Computed values

Ru2SnGe (space group P4/mmm) by r²SCAN -> maximum ρλ over the transport axes 20.5 ×10⁻¹⁶ Ω m²
Mo2FeCo3 (space group P63/mmc) by r²SCAN -> maximum ρλ over the transport axes 12.8 ×10⁻¹⁶ Ω m², transport spin polarization Pt 28 %
Au8In2Si (space group #8) by r²SCAN -> maximum ρλ over the transport axes 20.5 ×10⁻¹⁶ Ω m²
GdRuSi (space group #129) by r²SCAN -> maximum ρλ over the transport axes 24.0 ×10⁻¹⁶ Ω m², transport spin polarization Pt 55 %
Hf2ZrZn9 (space group R-3m) by r²SCAN -> maximum ρλ over the transport axes 17.3 ×10⁻¹⁶ Ω m², transport spin polarization Pt -8 %
MgTaNi14 (space group #123) by r²SCAN -> maximum ρλ over the transport axes 19.7 ×10⁻¹⁶ Ω m², transport spin polarization Pt 45 %
Eu2Zn2As3 (space group C2/m) by r²SCAN -> maximum ρλ over the transport axes 293 ×10⁻¹⁶ Ω m², transport spin polarization Pt 24 %
La8Ga2Al (space group #12) by r²SCAN -> maximum ρλ over the transport axes 44.5 ×10⁻¹⁶ Ω m²
AgGe3Te4 (space group #6) by r2SCAN+rVV10 -> maximum ρλ over the transport axes 26.8 ×10⁻¹⁶ Ω m²
Sc8IrPd2 (space group #12) by r²SCAN -> maximum ρλ over the transport axes 45.3 ×10⁻¹⁶ Ω m²
DyAgSb2 (space group P4/nmm) by r²SCAN -> maximum ρλ over the transport axes 69.8 ×10⁻¹⁶ Ω m²
BaY2Pt9 (space group #166) by r²SCAN -> maximum ρλ over the transport axes 25.3 ×10⁻¹⁶ Ω m²
Pd5Ag2Bi2 (space group #12) by r²SCAN -> maximum ρλ over the transport axes 13.9 ×10⁻¹⁶ Ω m²
ScRu2SiC (space group #63) by r²SCAN -> maximum ρλ over the transport axes 18.5 ×10⁻¹⁶ Ω m²
AmMgH4 (space group #36) by r²SCAN -> maximum ρλ over the transport axes 322 ×10⁻¹⁶ Ω m², transport spin polarization Pt 100 %
TiVB4 (space group #71) by r²SCAN -> maximum ρλ over the transport axes 11.3 ×10⁻¹⁶ Ω m²
CaPdIn5 (space group P4/mmm) by r²SCAN -> maximum ρλ over the transport axes 18.2 ×10⁻¹⁶ Ω m²
Y2ZrNi9 (space group R-3m) by r²SCAN -> maximum ρλ over the transport axes 17.1 ×10⁻¹⁶ Ω m², transport spin polarization Pt 15 %
Ba6Ga2O (space group #14) by r²SCAN -> maximum ρλ over the transport axes 51.1 ×10⁻¹⁶ Ω m², transport spin polarization Pt -8 %
MgMnIr4Ga2 (space group #123) by r²SCAN -> maximum ρλ over the transport axes 15.3 ×10⁻¹⁶ Ω m²
TaNb2Mo5 (space group #139) by r²SCAN -> maximum ρλ over the transport axes 8.51 ×10⁻¹⁶ Ω m²
Ni4Pt5Ag (space group #123) by r²SCAN -> maximum ρλ over the transport axes 17.0 ×10⁻¹⁶ Ω m², transport spin polarization Pt 46 %
KEu2MoO6 (space group C2/m) by r²SCAN -> maximum ρλ over the transport axes 207 ×10⁻¹⁶ Ω m², transport spin polarization Pt 100 %
Ca3Ni2Ge3 (space group #63) by r²SCAN -> maximum ρλ over the transport axes 27.6 ×10⁻¹⁶ Ω m²